Simulation summary

PBE0-D3(BJ)//ωB97X-D3(BJ) predicts that gaseous CBr2 (name: dibromomethylene) has a vertical IP of 9.41 eV and an IP_ad of 8.62 eV.

r2SCAN-D4//ωB97X-D3(BJ) predicts that gaseous GaMe(NHtBu) (name: (tert-butylamido)(methyl)gallium) (remark: not checked against measurements) has a vertical IP of 7.25 eV, an IP_ad of 5.91 eV, an EA (vertical) of 0.67 eV, an adiabatic EA of 1.15 eV and a vertical detachment energy of the anion of 1.47 eV.

ωB97M-V//ωB97X-D3(BJ) predicts that gaseous Hf(O)H (name: hydridooxohafnium) (remark: not checked against measurements) has a vertical IP of 7.45 eV, an IE_ad (rearranged cation structure) of 7.30 eV, an EA (vertical) of 1.45 eV, an adiabatic EA of 1.49 eV and a vertical detachment energy of the anion of 1.56 eV.

B2GP-PLYP-D3(BJ)//ωB97X-D3(BJ) predicts that gaseous ReF2 (name: rhenium difluoride) (remark: not checked against measurements) has a vertical IP of 9.87 eV, an IP_ad of 9.13 eV, an EA (vertical) of 1.93 eV, an adiabatic EA of 1.96 eV and a vertical detachment energy of the anion of 2.05 eV.

PBE0-D3(BJ)//ωB97X-D3(BJ) predicts that gaseous Ir(allyl) (name: (allyl)iridium) (remark: not checked against measurements) has a vertical IP of 6.96 eV, an IP_ad of 6.94 eV, an EA (vertical) of 0.70 eV, an adiabatic EA of 0.75 eV and a vertical detachment energy of the anion of 0.74 eV.

B2GP-PLYP-D3(BJ)//ωB97X-D3(BJ) predicts that gaseous Ti(OEt) (name: ethoxotitanium) (remark: not checked against measurements; a ground state's spin is unsure) has a vertical IP of 6.14 eV, an IP_ad of 5.89 eV, an EA (vertical) of 0.63 eV and an adiabatic EA of 0.72 eV.

B2GP-PLYP-D3(BJ)//ωB97X-D3(BJ) gives gaseous Si2HCl5 (name: pentachlorodisilane) a vertical IP of 10.44 eV, an IP_ad of 9.65 eV and an adiabatic EA of 0.99 eV.

PBE0-D3(BJ)//ωB97X-D3(BJ) gives gaseous HfCp2Br (name: bromobis(cyclopentadienyl)hafnium) (remark: not checked against measurements) a vertical IP of 5.95 eV, an IP_ad of 5.91 eV, an EA (vertical) of 0.22 eV, an adiabatic EA of 0.47 eV and a vertical detachment energy of the anion of 0.57 eV.

ωB97M-V//ωB97X-D3(BJ) predicts that gaseous SbOF (name: fluorooxoantimony) (remark: not checked against measurements) has a vertical IP of 10.67 eV, an IP_ad of 10.27 eV, an EA (vertical) of 1.49 eV, an adiabatic EA of 1.68 eV and a vertical detachment energy of the anion of 1.80 eV.

PBE0-D3(BJ)//ωB97X-D3(BJ) gives gaseous HfCl(NH2) (name: amidochlorohafnium) (remark: not checked against measurements; the spin-orbit correction may lower a closed shell slightly too much) a vertical IP of 7.20 eV, an IP_ad of 6.75 eV, an EA (vertical) of 0.62 eV and an adiabatic EA of 0.70 eV.

PBE0-D3(BJ)//ωB97X-D3(BJ) gives gaseous AsH2(OiPr) (name: isopropoxyarsine) (remark: not checked against measurements) a vertical IP of 9.71 eV.

ωB97M-V//ωB97X-D3(BJ) gives gaseous GaHMe (name: hydrido(methyl)gallium) (remark: not checked against measurements) a vertical IP of 7.42 eV, an IP_ad of 6.38 eV, an EA (vertical) of 0.58 eV, an adiabatic EA of 1.03 eV and a vertical detachment energy of the anion of 1.35 eV.